Computed values

GGA-PBE run on CuAl6 [C2/m, No. 12], (100) surface, 4.4-Å-thick slab finished: calculated band gap = 0.00 eV
revPBE run on CaAl2PbSi [P3m1, No. 156], (11-20) surface, 6.5-Å-thick slab finished: IP = 3.55 eV
PW91 run on ferroelectric LN [R3c, No. 161], neutral Li vacancy (V(Li)), supercell of 40 atoms finished: net spin magnetisation per cell = 0.999 μB, maximum local spin moment = 0.108 μB
r²SCAN run on B20 nickel monosilicide, (001) surface, 4.5-Å-thick slab finished: average DOS within approximately ±0.2 eV of the Fermi level = 0.373 states/eV per atom